Computed values

1. WMo2 (space group P-3m1), (11-20) surface, 6.7 Å film: PET-OMAD-S (machine-learned potential) surface formation energy 3.23 J m-2
2. (11-20)-oriented rhombohedral Sn2Pb3S4Se surface (space group #160), 4.2 Å film: WC (remark: doubtful: it includes the strain energy of another functional's geometry) surface formation energy 0.31 J m-2